1. MgPd2Al (Fm-3m): r2SCAN (remark: without LO-TO splitting) ω_max(Γ) 306 1/cm
2. La6As3P (Cm), +0.5% uniaxial strain along [100]: r2SCAN maximum first-shell bond length around phosphorus 3.049 angstrom